| Crystal | Symmetry | System | Theory | Remark | Result |
|---|---|---|---|---|---|
| splitting of surface-bound HI into hydrogen and iodine adatoms on the (110) face of molybdenum already carrying 1.7 C6H6 per square nanometer | - | 1.75 nm² surface supercell | harmonic transition-state theory on rev-vdW-DF2 | this method missed its lab check on clean surfaces' barriers | log10 of the forward rate constant in s⁻¹ at 200 °C 12.9; log10 of the forward rate constant in s⁻¹ at 300 °C 12.9; log10 of the forward rate constant in s⁻¹ at 400 °C 12.9; log10 of the reverse rate coefficient in s⁻¹ per surface site at 300 °C, for unit coverages of the reacting species -8.3 |
| ZrSi2 | #63 | P_i diffusion, ground state P on an Si site with that Si atom ejected, highest saddle for diffusion in the (010) plane, P coordinated by 4 Si and 4 Zr, host Si relaxed off lattice sites | r²SCAN | - | Bader charge on P -1.08 e; volume of the P atom's Bader basin 19.6 Å^3 |
| 2×1-reconstructed Si(100) slab with both atoms of every dimer singly H-terminated | - | Ta atom (in a molecule with no bond to the surface; bonded to 5 N) of intact adsorbed Ta(NMe2)5, θ = 0.85 nm⁻² | r2SCAN ΔSCF on r2SCAN+rVV10 geometries | not checked against measurements; less sure for a transition metal in a compound | Ta 4f7/2 BE shift referenced to Ta bonded to 5 N in the free pentakis(dimethylamino)tantalum molecule -0.68 eV; initial-state part of the Ta 4f7/2 shift (relative to Ta bonded to 5 N in gaseous Ta(NMe2)5) 0.28 eV; final-state (screening) part of the Ta 4f7/2 shift (relative to Ta bonded to 5 N in gaseous Ta(NMe2)5) -0.96 eV |
| oxidation of the Si-Si bond in the silicon cluster model SiF3-SiH(SiH3)2 by H2O2 in aqueous solution | - | extra explicit H2O: 3, etchant: 1 mol/L, reaction type: multistep oxidation | ωB97M-V/SMD//B3LYP-D4 | this method missed its lab check | gas-phase electronic contribution to ΔG‡ at 25 °C -27.5 kJ mol⁻¹; solvation contribution to the Gibbs free energy of activation (implicit solvent, 25 °C) 26.6 kJ mol⁻¹; ΔZPE‡ at 25 °C 2.6 kJ mol⁻¹; thermal enthalpy component of the free energy barrier at 25 °C -2.7 kJ mol⁻¹; ΔG‡ − ΔH‡ at 25 °C (entropic term, −TΔS‡) 60.1 kJ mol⁻¹ |
| single aluminum vacancy near the interface of fully strained Al0.5Ga0.5N on (0001)-oriented GaN | - | Al0.5Ga0.5N side of interface 2, which is the N-polar (000-1) face of GaN, 1.0 Å in, 4 N nearest neighbours | HSE06 | one site in one model; a metastable level; the defect moves or rebonds away from this site; a broken-symmetry spin state; this method missed its lab check | energy of the +2/+1 transition level relative to the valence-band edge of GaN 0.67 eV; Ec − E(+2/+1), GaN 2.54 eV; energy of the +2/+1 transition level relative to the valence-band edge of Al0.5Ga0.5N 1.04 eV; Ec − E(+2/+1), Al0.5Ga0.5N 3.11 eV |
| Nb diffusion in Ru (bulk) | - | - | r²SCAN | this method missed its lab check | diffusion barrier of the Nb_RuV_Ru pair 2.37 eV |
| reactant complex of the gas-phase abstraction Cu(P(CH3)3)(acac) + NH2 → Cu(CH3C(O)CHC(CH2)O)(P(CH3)3) + NH3 | - | doublet; acac: acetylacetonate | PBE0-D3(BJ)//ωB97X-D3(BJ) | not checked against measurements | ΔH(298 K) relative to separated reactants -109.6 kJ mol⁻¹ |
| neighbouring Co_Mo + O_S defect pair in a free-standing 2H-MoS2 monolayer | - | - | r2SCAN+rVV10 | - | favored charge state with the Fermi energy at the gap centre 0.00 e |
| the reaction HfCpCl3* + Si* → HfCpCl2* + SiCl* on Si-terminated HfSi(210) (axes b < c < a) | - | - | rev-vdW-DF2 | this method puts whole depositions too far uphill | energy of reaction with all species adsorbed separately 0.15 eV |
| Ni at the Σ3 (111)[1-10] symmetric tilt grain boundary (coherent twin) in fcc Rh | - | substituting for Rh, 5.33 solute atoms per nm² | LDA + Landauer transport | the same calculation in r2SCAN missed its lab check on pure metals' clean boundaries; what a magnetic solute adds depends strongly on the functional; the functionals differ on the solute's moment; may not be converged; its magnetic state is unsure | RA_↑ 0.374 fΩ m²; specific resistance, ↓ spin channel only 0.374 fΩ m² |
| hexagonal ZnO (P63mc) in which S substitutes for 1.39% of the O (dopant concentration 5.9×10²⁰ cm⁻³) | - | neutral dopants arranged periodically, fixed undoped r2SCAN cell, without spin-orbit interaction | r²SCAN | the same calculation in HSE06 missed its lab check | calculated change in Eg with doping (host-like valence edge to host-like conduction edge) 0.022 eV |
| α-cristobalite SiO2(101) with a single-silanol density of 4.9 nm⁻² | - | reaction In-O-H* + SiMe3(NMe2) → In-O-SiMe3* + HNMe2 (next cycle's ligand exchange; following O-H* + InMe3 → O-InMe2* + CH4 and then O-InMe2* + H2O → O-InMe(OH)* + CH4 and then O-InMe(OH)* + H2O → O-In(OH)2* + CH4; the grafted In is bonded to one O and one OH of the surface), 1.63 nm² surface cell | r2SCAN+rVV10 | the saddle covers only a later part of the step; the starting surface has a lower form | ZPE contribution to Ea (from the adsorbed state) 0.00 eV; ZPE contribution to the barrier height measured from the separated reactants -0.01 eV |